Calculated properties

crystal & space group & system & method & remark & result \\
\hline
In atom inserted into amorphous Ru70Ta30 & - & initial guess: largest voids, structure relaxed, mean across sites & PBEsol on r2SCAN geometries & not checked against measurements; a learned potential made the glass & solution energy relative to bulk In 0.56 eV \\
NbC & Fm-3m & Hf on Nb's site, rich limits set by the pure elements or spontaneous vacancies, ignoring other compounds & r2SCAN meta-GGA & not checked against measurements & Hf impurity formation energy in the Nb-rich limit, referenced to bulk Hf -2.28 eV; Hf impurity formation energy in the C-rich limit, referenced to bulk Hf -2.35 eV \\
cubic intermetallic RhAl & Pm-3m, #221 & Pd_Rh & optB86b-vdW on r2SCAN geometries & not checked against measurements & Pd impurity formation energy, referenced to bulk Pd and bulk Rh 0.73 eV \\
trigonal tungsten carbide (W2C) & P-31m, #162 & Ge_W, chemical potentials bounded by the elemental phases or spontaneous vacancy formation, competing compounds not considered & PBEsol on r2SCAN geometries & not checked against measurements & Ge impurity formation energy in the W-rich limit, referenced to bulk Ge 2.80 eV; Ge impurity formation energy in the C-rich limit, referenced to bulk Ge 2.70 eV \\
standard-density a-SiO2 network prepared by the bond-switch technique & - & one Cl2 molecule, lowest-energy site in one cell, centered 3.1 Å from the nearest atom of the pristine glass, shortest contact Cl–O 2.68 Å & r2SCAN on r2SCAN+rVV10 geometries & not checked against measurements; the glass is a bond-switching model & energy of solution from the gas phase (negative if energetically favourable) -0.19 eV \\
orthorhombic rhodium silicide (RhSi) & Pnma, #62 & Re_Si, chemical potentials bounded by the elemental phases or spontaneous vacancy formation, competing compounds not considered & PBEsol on r2SCAN geometries & not checked against measurements & Re impurity formation energy in the Rh-rich limit, referenced to bulk Re 2.71 eV; Re impurity formation energy in the Si-rich limit, referenced to bulk Re 4.48 eV \\
cubic nickel silicide (NiSi2) & Fm-3m, #225 & W_Ni & optB86b-vdW on r2SCAN geometries & not checked against measurements & W impurity formation energy, referenced to bulk W and bulk Ni 2.12 eV \\
hexagonal tantalum nitride (TaN) & P-6m2, #187 & Cd_N, chemical potentials bounded by the elemental phases or spontaneous vacancy formation, competing compounds not considered & RPBE on r2SCAN geometries & not checked against measurements; a structure wasn't relaxed in its final electronic state; may not be converged with the cell's size & Cd impurity formation energy in the Ta-rich limit, referenced to bulk Cd 10.88 eV; Cd impurity formation energy in the N-rich limit, referenced to bulk Cd 12.77 eV \\
Sn atom inserted into amorphous Si2N2O & - & total charge +2, EF halfway between the band edges, sample mean over cells with the metal at each cell's lowest-energy site & DD-PBE0 on r2SCAN geometries & not checked against measurements; a learned potential made the glass; the guest binds to a flaw of the glass in some cells & solution energy relative to an isolated Sn atom -0.40 eV \\
TiSi2 & Cmcm & Re on Ti's site, rich limits set by the pure elements or spontaneous vacancies, ignoring other compounds & PBEsol on r2SCAN geometries & not checked against measurements & Re impurity formation energy in the Ti-rich limit, referenced to bulk Re 2.38 eV; Re impurity formation energy in the Si-rich limit, referenced to bulk Re 0.36 eV \\
hexagonal tantalum boride (TaB2) & P6/mmm, #191 & Sb_B & r2SCAN meta-GGA & not checked against measurements; the ideal crystal is unstable in this method & Sb impurity formation energy, referenced to bulk Sb and bulk B 10.61 eV \\
VN & P-6m2 & Fe on V's site & PBEsol on r2SCAN geometries & not checked against measurements & Fe impurity formation energy, referenced to bulk Fe and bulk V 2.78 eV \\
glassy Sc2O3 & - & one Ne atom, lowest-energy site in one cell, centered 2.08 Å from the nearest atom of the pristine glass, shortest contact Ne–O 2.56 Å & r2SCAN+rVV10 & not checked against measurements; a learned potential made the glass; bonds of the glass change & energy of solution from the gas phase (negative if energetically favourable) 0.28 eV; ZPE term in the dissolution energy 0.03 eV \\
excess Ag atom dissolved in fluorosilicate glass (SiOF) at 7% F & - & total charge +1, EF halfway between the band edges, sample mean over cells with the metal at each cell's lowest-energy site & DD-PBE0 on r2SCAN geometries & not checked against measurements; the glass is a bond-switching model & solution energy relative to an isolated Ag atom -1.61 eV \\
Rh atom inserted into amorphous GeO2 & - & total charge +3, EF halfway between the band edges, sample mean over cells with the metal at each cell's lowest-energy site & r2SCAN meta-GGA & not checked against measurements; a learned potential made the glass & solution energy relative to bulk Rh 4.08 eV; solution energy relative to an isolated Rh atom -1.32 eV \\
IrO2 & P42/mnm & Ar trapped at a vacancy of O, Ar next to 3 Ir and 6 O, including the vacancy's formation, Ar taken from Ar gas, removed O referred to the pure element & RPBE on rescaled r2SCAN geometries & not checked against measurements & E_sol (no ZPE) 8.40 eV; zero-point-corrected dissolution energy (zero-point term from r²SCAN) 8.46 eV \\